Computed values

At the r2SCAN level, Dy15AsO24 (R3) shows a bulk modulus of 138 GPa.
At the r2SCAN level, a neutral Tb-site vacancy in La₂TbAu₂As₄ (Cm, no. 8) (remark: 4f moments left out) shows a change of the net moment by a vacancy of 0.00 μB.
According to r²SCAN+U, Ti₃W₂O₁₀ (P2₁/c, no. 14) has a density of 6.79 g/cm³ and an energy above competing phases of 16 meV/atom.
At the RPBE level, a (001)-oriented surface of W₂Os₃Ir₃ (P2₁/m, no. 11) shows an adsorption energy of whole N2 in RPBE of -0.20 eV.
At the HSE06 level, Hg₂CdTeS₂ (Cc, no. 9) shows a computed least direct gap of 0.62 eV and a computed band gap with spin-orbit coupling of 0.52 eV.
According to r²SCANh, Ge₅₃Te (F-43m, no. 216) has a density of 5.25 g/cm³ and an energy above competing phases of 47 meV/atom.
At the r2SCAN level, Bi2HgO2SeS (Pmm2) shows a density of 8.92 g/cm³, an energy above competing phases of 20 meV/atom and a cohesive energy of 3.11 eV/atom.
According to r²SCAN+rVV10, Ca₃PbSnAs₂Se₂ (R-3m, no. 166) has a formation energy of -1.4 eV/atom.
According to a learned potential, on slabs that it relaxed and DFT didn't, BaMgTaN₃ (Cmcm, no. 63) has a mean surface energy of the equilibrium shape, from slabs that a learned potential relaxed and DFT didn't of 0.92 J/m², a share of the equilibrium shape on its main form of face, from slabs that a learned potential relaxed and DFT didn't of 55 %, a flatness of the equilibrium shape, from slabs that a learned potential relaxed and DFT didn't of 2.11, an elongation of the equilibrium shape, from slabs that a learned potential relaxed and DFT didn't of 1.21 and a sphericity of the equilibrium shape, from slabs that a learned potential relaxed and DFT didn't of 0.77.
According to r2SCAN, Na₃V₅O₁₄ (P31m, no. 157) has a formation energy of -2.5 eV/atom.
According to r²SCAN+rVV10, Bi₄Si₃S₁₂ (I-43d, no. 220) has a formation energy of -0.5 eV/atom.
At the r²SCAN+rVV10 level, aluminum phosphate (AlPO₄) (P-1, no. 2) shows a formation energy of -2.9 eV/atom. Experimentally, AlPO4 (hexagonal, P3121) has a formation enthalpy of -1734 kJ/mol (298.15 K).
At the r2SCAN level, YCo₃Al₂ (P6₂22, no. 180) shows a net magnetic moment of 0.8 μB/atom.
At the r²SCAN+U level, CuTa₁₂Mo₁₁O₄₈ (P1, no. 1) shows a formation energy of -2.7 eV/atom.
At the r2SCAN level, strontium gallium germanate (Sr₃Ga₂Ge₄O₁₄) (P321, no. 150) shows a formation energy of -2.3 eV/atom.
According to r2SCAN, RaTcO₃ (P6₃/mmc, no. 194) has a largest atomic moment of 1.44 μB, a magnetisation of 0.00 T and a lead of parallel spins over the best other order of -273 meV per magnetic atom.
According to r2SCAN, calcium pyroarsenate (Ca₂As₂O₇) (P2₁/m, no. 11) has a formation energy of -2.2 eV/atom.
At the r2SCAN level, a (071)-oriented surface of Mn₄SiB₄ (Immm, no. 71) shows a work function of 4.6 eV.
At the r²SCAN+rVV10 level, Cs₄In₃AlSi₂P₈ (P222, no. 16) shows an elongation of the equilibrium shape of 1, a flatness of the equilibrium shape of 1.58, a share of the equilibrium shape on its main form of face of 42 %, a mean surface energy of the equilibrium shape of 0.54 J/m², a formation energy of a 5 nm particle of -0.427 eV per atom and a sphericity of the equilibrium shape of 0.91.
At the r2SCAN level, a (10-10)-oriented surface of Os₃B₄ (P6₃/mmc, no. 194) shows a surface energy of 2.9 J/m2.
According to r²SCAN+rVV10, Li₂Ti₄Cu₃ (I4/mmm, no. 139) has a shear modulus of 33 GPa and a Young's modulus of 83 GPa.
According to r2SCAN, NaSbS2 (P1) has a net magnetic moment of 0.0 μB/atom.
According to HSE06, Ba2GaSbO6 (Fm-3m) has a computed least direct gap of 2.10 eV.
At the r²SCAN+rVV10 level, BaThSbS (P4/nmm, no. 129) shows a bulk modulus of 64 GPa.
According to r2SCAN, W₂AlSi₃ (P4mm, no. 99) has a bulk modulus of 217 GPa.
At the r²SCAN, initial state alone level, Ta8WN9 (R3m) (element: N) shows a mean initial-state estimate of the N 1s binding energy of 398.44 eV and a range of the initial-state estimates of N 1s over the sites of 0.19 eV.
According to r2SCAN, La₂MgSnO₆ (R-3, no. 148) has a formation energy of -3.1 eV/atom.
According to HSE06, RbBiO3 (R-3) has a formation energy of -1.1 eV/atom.
At the r2SCAN level, Zr5Ge2 (C2/c) shows a density of 6.76 g/cm³, an energy above competing phases of 107 meV/atom, a cohesive energy of 5.76 eV/atom and a states at Fermi level of 0.74 per eV per atom.
According to r²SCAN+rVV10, silicon diselenide (SiSe₂) (I-42d, no. 122) has a net magnetic moment of 0.0 μB/atom.
At the a search for surface states (r²SCAN+rVV10) level, CdBeSe2 (Pna21) (remark: may differ on a face or cut of like energy) shows a computed reach of empty surface states into the gap of 0.00 eV, a computed reach of filled surface states into the gap of 0.00 eV and a computed part of the gap that surface states fill of 0.00 eV.
At the r²SCAN+U level, a (11-20)-oriented surface of 2H-CuCoO₂ (spin-paired calculation) shows a surface energy of 1.8 J/m2.